Computed values

Crystal, Case, Theory, Remark, Shortest bond length O-W [Å], Longest bond length O-W [Å], Bond length O-Si (to the adsorbate) [Å]
O(2×1)/W(110) with threefold-hollow adsorption at θ_O = 0.5, "surface O atom (bonded to 3 W, and to Si of the adsorbate; 0.2 Å above the adsorbate-free surface's top heavy atom) beside reacted SiMe3Cl (split into C3H9Si (on O) and Cl (on W)), coverage 0.88 per nm²", r2SCAN+rVV10, other products may be lower, 2.11, 2.26, 1.73